Simulation summary

- HfS4Se2V2 (P-3m1): vdW-DF2 magnetic moment 0.2 μB/atom
- Se6Ti2V (R-3): r2SCAN+D3(BJ)-ATM magnetic moment 0.1 μB/atom
- NiO6Sc2Si (R-3): PBEsol+SOC magnetic moment 0.2 μB/atom
- CN2Ni (R-3m), (0001) in-plane biaxial strain of -1.5%: DFT (LDA) magnetic moment 0.0 μB/atom
- AlCo2Cu (I4/mmm): WC magnetic moment 0.5 μB/atom
- CoO6Pt3 (Cmmm): r2SCANh (remark: not the ground state) magnetic moment 0.3 μB/atom
- antiperovskite CuMn3N (Pm-3m): AM05 (remark: not the ground state) magnetic moment 1.8 μB/atom
- AlIr2Mn (Fm-3m), cell parameters taken from MnCo2Al: DFT-r2SCAN magnetic moment 1.0 μB/atom
- Ni2O8V2Zn (Cmce): N12 magnetic moment 0.3 μB/atom
- AuPtRuV (Pmmm), (100) in-plane biaxial strain of +3%: rev-vdW-DF2 magnetic moment 0.1 μB/atom
- GeNi5 (Cmmm): DFT-r2SCAN magnetic moment 0.3 μB/atom
- isoferroplatinum (FePt3), uniaxial strain ε = +3% along [110]: DFT-r2SCAN (remark: not the ground state) magnetic moment 1.2 μB/atom [lab value: unstrained FePt3 (disordered fcc, Fm-3m): saturation moment per atom 1 μB (disordered by cold working, low temperature)]
- Ce3Li2NaS6 (C2/m): DFT-HSE06 magnetic moment 0.2 μB/atom
- AlCoIrTi (F-43m), at a pressure of 16 GPa: DFT-PBEsol magnetic moment 0.2 μB/atom
- CaF6Re (R-3m), cell parameters taken from SrReF6: DFT-HSE06 magnetic moment 0.4 μB/atom
- cubic FeLaO3 (Pm-3m): DFT-PBEsol magnetic moment 0.5 μB/atom [lab value: FeLaO3 (orthorhombic perovskite, Pnma): saturation moment per atom 0.0088 μB (single crystal, in a saturating field, weak ferromagnetic moment of canted antiferromagnet, bulk)]
- 1T-Se2V (P-3m1), [0001] axis strained by +2%, remaining dimensions unchanged: r2SCAN+rVV10 magnetic moment 0.4 μB/atom
- Mn2Sb2Sr (P-3m1), (0001) in-plane biaxial strain of -1%: AM05 (remark: not the ground state) magnetic moment 1.3 μB/atom
- CoF6In (R-3): DFT-r2SCAN magnetic moment 0.5 μB/atom
- Mn3PtC (P-4m2), on the lattice of Mn3PtN: MS-B86bl magnetic moment 0.0 μB/atom
- Ba2BiO6Os (R-3), uniaxial strain ε = -0.75% along [1-100]: DFT-PBEsol (remark: not the ground state) magnetic moment 0.3 μB/atom
- MnPd2O6 (P-31m): optB86b-vdW+U magnetic moment 0.3 μB/atom
- NiZn3 (I4/mmm), cell parameters taken from NiAu3: DFT (LDA) magnetic moment 0.0 μB/atom
- CuO2Sr (P4/mmm), cell parameters taken from CaCuO2: r2SCAN+D3(BJ) magnetic moment 0.0 μB/atom